First-principles data

1. Ti8C4N3 (C2/m): phonons alone in r2SCAN, at 300 K electron mean free path λ (300 K) 8.0 nm
2. Sc3P2S (Immm): phonons alone in PBEsol, at 300 K electron mean free path λ (300 K) 13.6 nm
3. Ta2MoCN2 (Amm2): phonons alone in r2SCAN, at 300 K electron mean free path λ (300 K) 25.0 nm
4. Mg3Pd6Sn (P4/mmm): phonons alone in PBEsol, at 300 K electron mean free path λ (300 K) 14.2 nm
5. LaTe3 (Cmcm): phonons alone in PBEsol, at 300 K electron mean free path λ (300 K) 6.6 nm
6. CoCuAl3 (P3m1): phonons alone in PBEsol, at 300 K electron mean free path λ (300 K) 20.1 nm
7. Sc3B3N (P-3m1): phonons alone in PBEsol, at 300 K electron mean free path λ (300 K) 11.7 nm
8. MgTiB4 (P6/mmm): phonons alone in PBEsol, at 300 K electron mean free path λ (300 K) 32.0 nm
9. Ta9W (Cmmm): phonons alone in PBEsol, at 300 K electron mean free path λ (300 K) 3.8 nm
10. Y2Zn15Al2 (R-3m): phonons alone in PBEsol, at 300 K electron mean free path λ (300 K) 14.8 nm
11. Ti3CN2 (Immm): phonons alone in PBEsol, at 300 K electron mean free path λ (300 K) 6.2 nm
12. Zr2Pd3Hg (P4mm): the Boltzmann equation for a metal (on r2SCAN's electron-phonon coupling, with PBEsol's spin-orbit correction) electron mean free path λ (300 K) 8.7 nm, phonon-limited electrical resistivity at room temperature (r2SCAN, including any spin-orbit correction) 25.56 micro-ohm cm, ρ(300 K) for 8 nm × 8 nm wire (r2SCAN, SOC-corrected where applicable) 37.5 micro-ohm cm, r2SCAN Drude scattering time τ of electrons at room temperature, including any SOC correction 15.1 fs, resistivity anisotropy ρ_max/ρ_min (r2SCAN, with any spin-orbit correction) 1.56, r2SCAN electron-phonon resistivity at room temperature in the lowest-resistivity direction, including any SOC correction 22.51 micro-ohm cm
13. As3Te4 (R-3m): phonons alone in PBEsol, at 300 K electron mean free path λ (300 K) 4.0 nm
14. CoNi2Si6 (Immm): phonons alone in PBEsol, at 300 K electron mean free path λ (300 K) 28.8 nm
15. ScHfInN (P-6m2): phonons alone in PBEsol, at 300 K electron mean free path λ (300 K) 18.3 nm
16. V2CH (P3m1): phonons alone in PBEsol, at 300 K electron mean free path λ (300 K) 9.9 nm
17. Ta3NbV6Ge2 (P3m1): phonons alone in r2SCAN, at 300 K electron mean free path λ (300 K) 1.4 nm
18. Ta2Nb2V7Ge (P-3m1): phonons alone in r2SCAN, at 300 K electron mean free path λ (300 K) 1.8 nm
19. LiSr4 (I4/mmm): phonons alone in r2SCAN, at 300 K electron mean free path λ (300 K) 15.8 nm
20. DyLuZn2Ga2 (P3m1): phonons alone in r2SCAN, at 300 K electron mean free path λ (300 K) 27.0 nm
21. Ti3AlO (Cmcm): phonons alone in r2SCAN, at 300 K electron mean free path λ (300 K) 3.8 nm, ρph(300 K) 48.96 micro-ohm cm
22. Sr7LaO8 (Fm-3m): phonons alone in PBEsol, at 300 K electron mean free path λ (300 K) 10.3 nm
23. ScHfN2 (P4/mmm): phonons alone in PBEsol, at 300 K electron mean free path λ (300 K) 12.0 nm
24. MnP-type NiSi (Pnma): phonons alone in PBEsol, at 300 K electron mean free path λ (300 K) 15.3 nm